DFT results

| crystal | symmetry | case | method | remark | result |
|---|---|---|---|---|---|
| NH3* → NH2* + H* on Mo(110) precovered with 10.7 F/nm² | - | surface cell area 1.12 nm² | optB88-vdW//rev-vdW-DF2 | the same calculation in rev-vdW-DF2 missed its lab check on clean surfaces' barriers; the layer has a lower arrangement that the search missed; the barrier may be too high, as the path starts above the reactants' lowest state; any barrier to entering the layer is left out | energy of the transition state relative to the gas-phase reactant -0.30 eV |
| the gas-phase ion-pair formation e⁻ + GeMe3(NMe2) → GeMe3⁺ + NMe2⁻ + e⁻ | - | - | B2GP-PLYP-D3(BJ)//ωB97X-D3(BJ) | not checked against measurements | thermochemical threshold energy at 0 K 9.07 eV |
| c-Si | - | silicon self-interstitial (Si_i), charge +1, spin 1/2, about C3v symmetry, nucleus: Si with 4 Si at 2.35 to 2.39 Å, 5.19 Å from the atom with the most spin | r2SCAN on HSE06 geometries | this charge is never the stable one | net spin on the atom (in its Voronoi cell) 0.017 electrons |
| Sc2RuIn | P4/mmm, #123 | single-crystalline, specularity parameter p = 0, average over crystal orientations | r2SCAN with spin–orbit coupling + a Boltzmann size-effect model | not checked against measurements; its bulk resistivity comes from a calculation that missed its lab check | square-wire resistivity at 295 K (5 nm wide) 59.1 μΩ cm; square-wire resistivity at 295 K (10 nm wide) 36.9 μΩ cm; square-wire resistivity at 295 K (20 nm wide) 25.7 μΩ cm; square-wire resistivity at 295 K (50 nm wide) 19.3 μΩ cm |
| amorphous LaAlO3 | - | reaction La-O + H2O → La-OH + H-O of one molecule with one La-O bond, at one 2.5 Å bond picked for a low transition state, with the attacked La bonded to 6 O, and the leaving O to 1 Al and 3 La at angles of 91°, 111° and 141° to the bond | r2SCAN on r2SCAN+rVV10 geometries | the same calculation in r2SCAN+rVV10 missed its lab check on reaction energies; a learned potential made the glass; other bonds change too; the search is unsure in glasses with a metal; the attacked bond doesn't fully break | reaction energy (from the free gas and the empty glass, negative if favourable) -1.16 eV |
| La3InC | Pm-3m, #221 | r2SCAN-relaxed structure | PBEsol + Boltzmann transport with a constant mean free path | not checked against measurements | transverse orbital magnetoresistance Δρ/ρ (averaged over three axes, with field times mean free path at 100 T nm) 3.8 %; transverse orbital magnetoresistance Δρ/ρ (averaged over three axes, with field times mean free path at 1000 T nm) 77 %; longitudinal orbital magnetoresistance Δρ/ρ (averaged over three axes, with field times mean free path at 100 T nm) 1.8 %; longitudinal orbital magnetoresistance Δρ/ρ (averaged over three axes, with field times mean free path at 1000 T nm) 18 % |
| amorphous InGaZnO_x (In/Ga/Zn molar ratio 1/4/1) | - | Ga atom (bonded to 4 O; 3.67 Å from the defect) at an O vacancy (charge +2; the missing O was bonded to 1 In and 2 Ga; nearest metals Ga at 1.7 Å, Ga at 2.1 Å, In at 2.8 Å, Zn at 3.0 Å and Ga at 3.4 Å) | DFT (r2SCAN) | not checked against measurements; a learned potential made the glass; without the cell's charged background, about 0.2 eV higher per unit of positive charge; with the core hole its sign may differ | initial-state Ga 1s binding-energy shift (relative to its element's mean in the defect-free film) 0.45 eV; initial-state Ga 1s binding-energy shift (relative to the same atom without the defect) -0.07 eV |
| clean W(110) | - | reaction HfCl4 → HfCl3* + Cl* at a full inhibitor layer of N,N-dimethylaniline (bound by PhNMe2 → C8H10N* + ½ H2; 2.0 per nm²), less one molecule per cell,, 1.48 nm² supercell | rev-vdW-DF2//r2SCAN+rVV10 | not checked against measurements | reaction energy (from the separated reactants to the adsorbed products) -2.91 eV |
| α-cristobalite SiO2(101) surface with 4.9 single silanol groups per nm² | - | band of the rock of CH3 bonded to N (mixed with the antisymmetric deformation of CH3 bonded to N; the highest in wavenumber of 3 such; 2 modes per cell) at the reacting site before the step O-Hf(C5H5)(NMe2)2* → O-HfH(C5H5)(NMe2)* + MeN=CH2 (earlier: HfCp(NMe2)3 binds at O-H and loses NMe2 as HNMe2), cell area 1.6 nm² | DFT-PBEsol | not checked against measurements; rough, from few k-points | infrared intensity (per cell, summed over both in-plane directions) 44 km/mol |
| the reaction Al(CH3)I* → AlI* + CH3* on Al-terminated θ-CuAl2(001) | - | - | harmonic transition-state theory on rev-vdW-DF2 | this method missed its lab check on barriers | log10 of the forward rate constant in s⁻¹ (200 °C) 5.7; log10 of the forward rate constant in s⁻¹ (300 °C) 6.8; log10 of the forward rate constant in s⁻¹ (400 °C) 7.6; log10 of the backward rate constant in s⁻¹ (300 °C, per site at unit coverages) 8.5 |
| the gas-phase oxidative addition IrCp + SiH2Cl2 → IrH(SiHCl2)Cp | - | - | r2SCAN-D4//ωB97X-D3(BJ) | the same calculation in ωB97M-V missed its lab check on transition metals' reaction enthalpies; strong spin-orbit coupling is left out | reaction enthalpy at 298 K -362.3 kJ/mol |
| CoSi2 | Fm-3m, #225 | suspended (111)-oriented film, 1.12 nm in thickness,, 11-layer slab, Si-terminated on both sides, outermost Si–Si interlayer spacing 1.53 Å before relaxation | PBEsol on rescaled r2SCAN geometries | not checked against measurements | excess energy over the bulk crystal (0 K, surplus atoms referred to diamond Si) 0.270 eV/atom; excess energy per nominal surface area (0 K, surplus atoms referred to diamond Si) 1.95 J/m² |